Calculated properties

Task: estimate the r2SCAN meta-GGA result for SrCaAu4In2 [R-3m, #166].
Answer: wavelength (dip in reflectance) 410 nm and reflectance (dip in reflectance) 31 %

Q: What does r2SCAN+rVV10 give for CsAuCl3 [Pm-3m, #221]?
A: The wavelength (dip in reflectance) is 520 nm and the reflectance (dip in reflectance) is 2 %.

Task: estimate the r2SCAN meta-GGA result for LaPd2 [Cmcm, #63].
Answer: wavelength (dip in reflectance) 560 nm and reflectance (dip in reflectance) 44 %

Task: estimate the r2SCAN+rVV10 result for ZrNbSe4 [C2/m, #12].
Answer: wavelength (dip in reflectance) 440 nm and reflectance (dip in reflectance) 23 %

Q: What does r2SCAN+rVV10 give for SrPt3Bi3 [P6_3/m, #176]?
A: The wavelength (dip in reflectance) is 440 nm and the reflectance (dip in reflectance) is 40 %.

Q: What does r2SCAN meta-GGA give for Ti2Ta2Co [I4/mmm, #139]?
A: The wavelength (dip in reflectance) is 410 nm and the reflectance (dip in reflectance) is 51 %.

Task: estimate the r2SCAN meta-GGA result for CaCuAg2Al2 [Cmmm, #65].
Answer: wavelength (dip in reflectance) 580 nm and reflectance (dip in reflectance) 56 %

Task: estimate the r2SCAN meta-GGA result for ScRh3 [P6_3/mmc, #194].
Answer: wavelength (dip in reflectance) 400 nm and reflectance (dip in reflectance) 55 %